DFT results

## indium nitride in Pnnm, #58, Cu_i
r²SCAN results
binding energy of a single interstitial Cu atom: -1.71 eV
excess volume of the cell with one added Cu atom over the pristine cell: 11.2 Å³
change in total magnetic moment of the cell on adding one Cu atom: 0.00 Bohr magnetons